DFT results

Within DFT (PBEsol), the (10-10) surface of Fe3Co2Pt (P-3m1) (7.0 Å film) is found to have a vacuum work function of 4.32 eV.
Within r2SCAN+D3(BJ), Zr-site Ti in 1T-zirconium(IV) telluride (P-3m1, #164) (site fraction 1/9) is found to have a unit-cell parameter a of 3.960 Å, a cell parameter along the c axis of 6.707 Å, an average distance from the impurity site to the 6 nearest atoms of 2.805 Å and a relative change in volume per atom of -1.305 %.